Computed values

According to r²SCAN, an isolated 2.34 nm thick (001) slab of orthorhombic TiSi2 [Fddd, orthorhombic] (11-atomic-layer slab, axes chosen so that a < b < c) has a density of states at the Fermi level of 0.427 states/(eV atom).